Calculated properties

HSE06 predicts that PdGe (F-43m, cubic) has a ΔE<sub>f</sub> of 0.0 eV atom⁻¹.